We ran DFT (r2SCAN) on tetragonal Ga1 O4 Zn3 [I-42m] and found that its volume is 12 Å³ per atom.
We ran HSEsol on rhombohedral Al2 Ca1 O7 Sb2 [R32] and found that its volume is 15 Å³ per atom.